First-principles data

At the vdW-DF-cx level, a (001) film of Cu2Sb (about 12 Å thick) shows an average DOS within approximately ±0.2 eV of the Fermi level of 0.388 states/eV per atom.